First-principles data

crystal	symmetry	system	method	remark	result
diamond cubic Si	Fd-3m	substitutional C impurity neighboring the Na interstitial, spin magnetic moments of 0 and 1 μB in charge states +1 and 0, respectively	r2SCAN + one-dimensional multiphonon theory with HSE06 coupling	a lower electronic state was found; one charge is never the lowest (negative U); the pair isn't bound at some charges; one vibration describes it poorly; from an extrapolated curve; other routes probably dominate; such values missed their lab check badly, and real capture can be far faster	direct NMP electron capture cross section, 300 K, charge state +1 4e-18 cm²
TaB2	P6/mmm	O trapped at a vacancy of B, O adjacent to 1 B	r²SCAN	the real crystal is probably full of vacancies, unlike this ideal one	shortest O-B interatomic distance 1.39 angstrom; O offset from the closest perfect-lattice B position (a vacancy) 0.94 angstrom
4H-SiC	P63mc	Ca on Si's site, 4H polytype, charge -1, spin 1/2, on the quasi-cubic site of Si, about Cs symmetry, nucleus: Si with 4 C at 1.85 to 1.89 Å, 4.44 Å from the atom with the most spin, mean of 2 alike	DD-PBE0 on HSE06 geometries	-	∫(ρ↑ − ρ↓) dV over the atom's Voronoi cell 0.010 electrons
bare cubic TaN(100), distorted	-	N atom (bonded to 3 Si, and to Ta of the surface) of intact adsorbed trisilylamine, coverage 0.65 per nm²	r2SCAN ΔSCF on r2SCAN+rVV10 geometries	its lab check passed, but had no case like this; the thin slab distorts; the surface is metastable, as it has a lower form; the slab is probably too thin, so it may be 0.4 eV off; at best metastable, as a reacted form is lower; a bond of the surface opens	binding energy of the N 1s photoemission line (zero at the Fermi level, calibrated using one measured line) 398.52 eV; XPS chemical shift of N 1s from the substrate component 0.10 eV; N 1s core-level shift excluding final-state screening, relative to the same line of the substrate -0.93 eV; final-state term of ΔE_B(N 1s) relative to the substrate peak 1.03 eV
Au	Fm-3m	free-standing 0.71 nm thick (111) film, 3 atomic layers, with 6.8 O atoms/nm² adsorbed in an ordered layer on the top face, 300 K, current along [10-1]	RPBE on rescaled r2SCAN geometries	not checked against measurements; partly reconstructed from the ideal cut	ballistic-limit G/W 4.48 G₀/nm; area-normalized ballistic conductance 0.477 ×10¹⁵ S/m²; ballistic G/A as a fraction of the bulk value 0.547; conductivity relative to bulk at the same constant relaxation time 0.407; ballistic conductance normalised by that of the bare film for the same transport direction 0.513
hydrolysis of the Ge-O bond of GeF3-OSi(OH)3 under acidic conditions with H3O⁺ in aqueous solution (cluster model of a silicate of Ge)	-	3 additional explicit H₂O, etchant at 1 mol L⁻¹, associative reaction path	LC-ωPBE-D3(BJ)/SMD//B3LYP-D4	this method missed its lab check	G(TS4) − G(separated reactants), Ge-O breaks, 2 H transfers, 25 °C 29.4 kJ mol⁻¹; free energy of the product complex with respect to the isolated reactants at 25 °C 0.0 kJ mol⁻¹
the reaction Ni(CH2CHCH2)* + O* → Ni* + CH2CHCH2O* on Ni(111)	-	-	harmonic transition-state theory on optB88-vdW//rev-vdW-DF2	the same calculation in rev-vdW-DF2 missed its lab check on barriers; only an estimate, as no saddle converged	200 °C forward rate constant per site at unit coverages, log10(k/s⁻¹) -3.2; 300 °C forward rate constant per site at unit coverages, log10(k/s⁻¹) -0.5; 400 °C forward rate constant per site at unit coverages, log10(k/s⁻¹) 1.4; base-10 logarithm of the per-site reverse rate constant in s⁻¹ at 300 °C and unit coverages 8.2
rutile GeO2	P42/mnm	Al on Ge's site next to Al on Ge's site, charge 0, spin 1, about Cs symmetry, nucleus: O with 2 Ge at 1.88 Å and 1 Al at 1.89 Å, 2.65 Å from the atom with the most spin, mean of 2 alike	r2SCAN on HSE06 geometries	-	oxygen-17 quadrupole coupling constant (QCC) 6.21 MHz; ∫(ρ↑ − ρ↓) dV over the atom's Voronoi cell 0.058 electrons